| compound | space group | system | method | result |
|---|---|---|---|---|
| YNi5 | P6/mmm | - | r2SCAN meta-GGA | DOS near EF (about ±0.4 eV) 0.887 states/eV per atom; degree of spin polarisation around EF -53.22 %; highest spin magnetic moment among all atomic sites 0.526 μ_B |
| TaMoN2 | Pmm2 | neutral O interstitial, 32-atom cell, from the pure elements | DFT (PBE) | ΔEf 3.88 eV |
| tetragonal CeIr2Si2 | I4/mmm, #139 | (100) surface, 8.1 Å thin film | DFT (PBEsol) | mean nearest-neighbour distance 2.492 Å; slab thickness d between the centres of the outermost atoms 6.552 Å; closest atom–atom distance 2.325 Å |
| Ga4Al4P5As3 | Cm | C substituting for P (site 2 of 5), 1 in 10 | r2SCAN meta-GGA | lattice constant a 25.58 Å; unit cell dimension b 3.864 Å; cell length c 6.701 Å; average distance from the impurity site to the 4 nearest atoms 2.034 Å; volumetric strain based on volume per atom -3.131 % |